With r2SCAN, we obtain for a Zn atom (bonded to 4 O at 1.93 to 2.03 Å) in amorphous InGaZnO4 (quenched, defect-free, sample ID 5) (remark: such values missed their lab check; a learned potential made the glass) a quadrupole coupling C_Q of ⁶⁷Zn of -20.7 MHz and a field-gradient asymmetry η of 0.82.